r²SCAN run on Al2Au2Zr in P4/nmm, No. 129 finished: net magnetic moment μ = 0.00 μ_B/atom
r2SCAN+rVV10 run on Au3V2P3 in P21/m, No. 11 finished: net magnetic moment μ = 0.00 μ_B/atom
r²SCAN run on GaPt2Mn2Li in Pmmm, No. 47 finished: net magnetic moment μ = 0.00 μ_B/atom
r2SCAN+rVV10 run on B2SeS2 in Cc, No. 9 finished: net magnetic moment μ = 0.00 μ_B/atom